First-principles data

1. Ba-Ti-Bi compound Ba₄TiBi₄ [P-43n]: r²SCAN+rVV10 volumetric mass density 6.31 g/cc, decomposition energy (negative if stable) 5 meV atom⁻¹, cohesive energy (E_coh) 3.68 eV atom⁻¹
2. Al₄SbAs₃ [P-43m], neutral Va_Al: r²SCAN+rVV10 vacancy-induced change in total magnetic moment 0.00 μ_B